Computed values

crystal; symmetry; case; functional; remark; EA [eV]; experiment
ReAg2Cl6; R-3; two-dimensional crystal, 2-layer; LDA; -; 5.89; -
Cd2AsBr(11-20) surface; P3m1; slab thickness = 8.9 Å; PBEsol+D3(BJ); -; 4.35; -
In5GaTe5Se; -; two-dimensional crystal; PBE0@PBE; -; 3.68; -
Cd2Hg2ZnS5(100) surface; Imm2; slab thickness = 6.1 Å; revPBE+D3; -; 4.07; -
YbMg2Sb2(0001) surface; P-3m1; slab thickness = 22.2 Å; r2SCAN+D3(BJ); 4f levels left out; 2.56; -
3R-molybdenum diselenide; R3m; two-dimensional crystal, 5-layer; LDA; doubtful; 4.26; -
MgSn3O4; -; sheet; PBEsol; doubtful; 2.80; -
c-silicon(001) surface; -; 4.1 Å film with H-terminated surfaces; PBE; -; 3.36; -
ZrS2 (zirconium disulfide); P21/c; (010) face, slab thickness = 6.3 Å; PBEsol; -; 3.56; -
MnBi2Te4; R-3m; two-dimensional crystal, 1L; optB88-vdW; -; 4.13; -
Sc2O3 (scandium oxide); R-3c; (0001) face, slab thickness = 4.8 Å; PBE; -; 1.53; -
GeBiSbTe4; R3m; two-dimensional crystal, 1L; r2SCAN; doubtful; 4.21; -
CdTeMoO6; P-421m; two-dimensional crystal, 1L; r2SCAN+D3(BJ); -; 4.74; -
Sn2S3Se; Cm; two-dimensional crystal, 1L; HSE06@PBE; doubtful; 4.90; -
AlTaO4 (aluminum tantalate); C2/m; (001) face, slab thickness = 18.6 Å; PBE; -; 2.97; -
rock-salt NaCl; Fm-3m; (001) surface, 11.2 Å film; PBEsol; -; 1.68; NaCl (rock salt, Fm-3m): electron affinity = 0.5 eV (single crystal, from lowering of Na work function at Na colloids in NaCl, photoconductivity versus photoemission threshold)
HfZrSeS3; -; two-dimensional crystal; PBEsol; -; 5.33; -
A-type lanthanum oxide(0001) surface; -; slab thickness = 6.2 Å; r2SCAN+rVV10; -; 1.53; La2O3 (P-3m1): electron affinity = 1.9 eV
BaCP2(10-10) surface; R-3m; slab thickness = 7.5 Å; PBEsol; -; 3.43; -
GaAs (gallium arsenide); -; (110)-oriented film, about 10 Å thick, with antimony in place of the outermost arsenic; PBE; -; 4.10; -
GaAl2P2As(11-20) surface; P3m1; slab thickness = 7.8 Å; revPBE+D3(BJ); -; 4.15; -
Pb4S3Se(11-20) surface; R-3m; slab thickness = 10.7 Å; PBE+rVV10L; -; 4.29; -
B1 magnesium oxide(001) surface; -; slab thickness = 8.3 Å; PBE; -; 1.47; MgO (rocksalt, Fm-3m): electron affinity = 0.85 eV (300 K)
GeTe (germanium telluride); -; two-dimensional crystal; PBEsol; -; 3.47; -